r2SCAN meta-GGA gives a neutral calcium vacancy (VCa) in rhombohedral CaLaAsSe (R3m) (28-site supercell) a mean radial displacement of the defect's first coordination shell (positive outward) of 0.067 Å and a maximum host-atom displacement of 0.112 Å. r2SCAN meta-GGA gives a neutral magnesium antisite on the scandium site (MgSc) in cubic MgSc₂In (Fm3̄m) (32-site supercell) a mean radial displacement of the defect's first coordination shell (positive outward) of -0.008 Å and a maximum host-atom displacement of 0.032 Å. r2SCAN meta-GGA gives a neutral copper antisite on the titanium site (CuTi) in tetragonal TiRhCu (I4mm) (27-site supercell) a mean radial displacement of the defect's first coordination shell (positive outward) of -0.017 Å and a maximum host-atom displacement of 0.104 Å. r2SCAN meta-GGA predicts that a neutral sodium antisite on the beryllium site (NaBe) in hexagonal NaBeP (P6₃/mmc) (54-site supercell) has a mean radial displacement of the defect's first coordination shell (positive outward) of 0.185 Å and a maximum host-atom displacement of 0.324 Å. r2SCAN meta-GGA predicts that a neutral platinum vacancy (VPt) in tetragonal ScPt₂Ag (I4/mmm) (32-site supercell) has a mean radial displacement of the defect's first coordination shell (positive outward) of -0.025 Å and a maximum host-atom displacement of 0.099 Å. r2SCAN meta-GGA predicts that a neutral calcium antisite on the rhodium site (CaRh) in orthorhombic CaMg₄Rh (Pmma) (48-site supercell) has a mean radial displacement of the defect's first coordination shell (positive outward) of 0.296 Å and a maximum host-atom displacement of 0.609 Å. r2SCAN meta-GGA gives a neutral Cu vacancy (site 2 of 4) in Cu9ZnGa2 (P4/mmm) (48-atom cell) a mean radial displacement of the defect's first coordination shell (positive outward) of -0.031 Å and a maximum host-atom displacement of 0.067 Å. r2SCAN meta-GGA gives a neutral In vacancy (site 4 of 5) in In7GaAs7Sb (Cm) (32-atom cell) a mean radial displacement of the defect's first coordination shell (positive outward) of -0.322 Å and a maximum host-atom displacement of 0.466 Å. r2SCAN meta-GGA predicts that a neutral Ge-on-As antisite in Fr2GeAs2 (C2/c) (30-atom cell) has a mean radial displacement of the defect's first coordination shell (positive outward) of -0.009 Å and a maximum host-atom displacement of 0.083 Å. DFT (PBEsol) gives a neutral zinc vacancy (VZn) (11-fold site) in orthorhombic Cu₅Zn₆ (Immm) (33-site supercell) a mean radial displacement of the defect's first coordination shell (positive outward) of -0.074 Å and a maximum host-atom displacement of 0.235 Å. r2SCAN meta-GGA predicts that a neutral Sc vacancy in Sc6Al2CO (Fm-3m) (30-atom cell) has a mean radial displacement of the defect's first coordination shell (positive outward) of 0.102 Å and a maximum host-atom displacement of 0.112 Å. r2SCAN+rVV10 gives a neutral tungsten antisite on the molybdenum site (WMo) (site 2 of 3) in monoclinic WMo₃Se₂Te₆ (Cm) (24-site supercell) a mean radial displacement of the defect's first coordination shell (positive outward) of -0.002 Å and a maximum host-atom displacement of 0.009 Å. r2SCAN meta-GGA predicts that a neutral phosphorus vacancy (VP) (site 2 of 6) in rhombohedral In₃AlNP₃ (R3m) (48-site supercell) has a mean radial displacement of the defect's first coordination shell (positive outward) of -0.128 Å and a maximum host-atom displacement of 0.686 Å. r2SCAN+D3(BJ) gives a neutral selenium antisite on the sulfur site (SeS) in hexagonal TaW₃S₂Se₆ (P6̄m2) (48-site supercell) a mean radial displacement of the defect's first coordination shell (positive outward) of 0.034 Å and a maximum host-atom displacement of 0.036 Å. r2SCAN meta-GGA predicts that a neutral cadmium antisite on the lead site (CdPb) in trigonal Pb₂CdS₃ (P3̄m1) (24-site supercell) has a mean radial displacement of the defect's first coordination shell (positive outward) of -0.131 Å and a maximum host-atom displacement of 0.132 Å. r2SCAN meta-GGA predicts that a neutral hafnium vacancy (VHf) (site 3 of 3) in trigonal Hf₃Zr₂TaN₆ (P3m1) (48-site supercell) has a mean radial displacement of the defect's first coordination shell (positive outward) of 0.082 Å and a maximum host-atom displacement of 0.085 Å. r2SCAN meta-GGA predicts that a neutral copper antisite on the silver site (CuAg) (site 2 of 3) in tetragonal Ag₆Cu (I4/mmm) (35-site supercell) has a mean radial displacement of the defect's first coordination shell (positive outward) of -0.047 Å and a maximum host-atom displacement of 0.051 Å. r2SCAN meta-GGA predicts that a neutral gallium vacancy (VGa) (site 2 of 6) in monoclinic Ga₈N₇P (Cm) (32-site supercell) has a mean radial displacement of the defect's first coordination shell (positive outward) of -0.208 Å and a maximum host-atom displacement of 1.248 Å. r2SCAN meta-GGA gives a neutral arsenic vacancy (VAs) in hexagonal Ta₃B₂As (P6₃/mmc) (36-site supercell) a mean radial displacement of the defect's first coordination shell (positive outward) of 0.033 Å and a maximum host-atom displacement of 0.041 Å. r2SCAN meta-GGA gives a neutral oxygen vacancy (VO) in orthorhombic Zr₃AlO (Cmcm) (30-site supercell) a mean radial displacement of the defect's first coordination shell (positive outward) of 0.024 Å and a maximum host-atom displacement of 0.109 Å. r2SCAN meta-GGA gives a neutral germanium vacancy (VGe) (site 2 of 9) in triclinic Sn₃Ge₉Si₂ (P1) (28-site supercell) a mean radial displacement of the defect's first coordination shell (positive outward) of -0.439 Å and a maximum host-atom displacement of 1.478 Å. r2SCAN meta-GGA gives a neutral selenium vacancy (VSe) (site 2 of 2) in rhombohedral FeCo₂NiSe₆ (R3) (30-site supercell) a mean radial displacement of the defect's first coordination shell (positive outward) of 0.058 Å and a maximum host-atom displacement of 0.162 Å. r2SCAN meta-GGA gives a neutral silver vacancy (VAg) in rhombohedral Mg₄Pt₂Ag (R3̄m) (28-site supercell) a mean radial displacement of the defect's first coordination shell (positive outward) of -0.037 Å and a maximum host-atom displacement of 0.117 Å. r2SCAN meta-GGA gives a neutral Nb vacancy (site 2 of 2) in Ta10Nb3 (P-1) (26-atom cell) a mean radial displacement of the defect's first coordination shell (positive outward) of -0.126 Å and a maximum host-atom displacement of 0.160 Å.